When an In atom (bonded to 5 O; 3.89 Å from the defect) at an O vacancy holding one H (charge +1; as H on metal; the missing O was bonded to 1 Ga and 3 Zn; nearest metals Zn at 1.8 Å, Zn at 1.9 Å, Zn at 2.6 Å, Ga at 3.0 Å and In at 3.4 Å) in amorphous InGaZnO4 is calculated with r²SCAN (remark: not checked against measurements; a learned potential made the glass; without the cell's charged background, about 0.2 eV higher per unit of positive charge; with the core hole its sign may differ), the initial-state In 1s binding energy relative to the average for indium in the defect-free film is 0.34 eV and the initial-state chemical shift of the In 1s XPS binding energy from the same atom's defect-free value is 0.03 eV.